First-principles data

A (110) slab of K3Sb2 (space group C2/c) (t_film = 19.3 Å) was studied in vdW-DF3-opt2 (remark: doubtful: it includes the strain energy of another functional's geometry), where its surface formation energy equals 0.27 J/m².
Within r2SCAN+D3(BJ), the (100) surface of SrO2 (space group Cmcm) (12.9 Å film) is found to have a calculated band gap of 2.97 eV.